Simulation summary

At the r2SCAN level, triclinic Gd₂W₄O₁₅(010) in P1̄ (O-terminated, with O and W beneath) shows a vertical relaxation of surface oxygen (negative towards the centre of the slab) of 0.80 angstrom.

According to HSE06, monoclinic AuSbTe(010) in C2/c (AuSb-terminated, with Te beneath, from the bulk band edges) has a VBM depth below vacuum of 4.90 eV.

According to r2SCAN with HSE06 band edges, Al on Si's site in BaSi2O2N2 in Pbcn (in the growth that favours it most) (remark: further charges may be stable) has a formation energy at the VBM for charge state 0 of 2.60 eV and a formation energy at the VBM for charge state -1 of 3.67 eV.

At the r2SCAN level, Mg vacancy hopping in MgO (q=-2) (remark: not checked against measurements) shows an E_mig for a single NN jump of 2.97 Å of 2.07 eV.

At the r2SCAN+rVV10 level, tetragonal Eu₃Bi₂S₄F₄(001) in I4/mmm (BiS-terminated, with S beneath) shows a vertical relaxation of surface bismuth (negative towards the centre of the slab) of -0.08 angstrom and a vertical relaxation of surface sulfur (negative towards the centre of the slab) of -0.13 angstrom.

At the r2SCAN+rVV10 level, tetragonal ordered GaSb₀.₅As₀.₅(110) in I4̄2d (Ga-terminated, with SbAs beneath, from the bulk band edges) shows a VBM depth below vacuum of 4.86 eV.

At the r2SCAN with HSE06 band edges level, interstitial O in RbDyO2 in R-3m (remark: further charges may be stable) shows a 300 K emission peak width (FWHM) for capture of a VBM hole by the -2 charge state of 0.67 eV.

According to HSE06, Pd interstitial migration in InP (q=0) has a 3D migration barrier of 0.58 eV.

At the r2SCAN level, the (001) surface of Fe2InO4 in P2/c (ending in half a plane of In over O) shows a vertical relaxation of surface indium (negative towards the centre of the slab) of 0.22 angstrom.

According to r2SCAN+rVV10 with HSE06 band edges, iron substituting for terbium in Cl2SiTb2 in P-3m1 (remark: 4f levels left out) has an acceptor ionization energy (0/-) of 0.15 eV and an acceptor level (0/-) below E_c of 0.04 eV.

According to r2SCAN, hexagonal YbCuSi(0001) in P6₃/mmc (terminated by half a plane of Yb, with CuSi beneath) has a vertical relaxation of surface ytterbium (negative towards the centre of the slab) of -0.27 angstrom.

According to r2SCAN, the (103) surface of Sc4CSb2 in I4/mmm (ending in Sb over Sc) has a vacuum work function of 3.99 eV.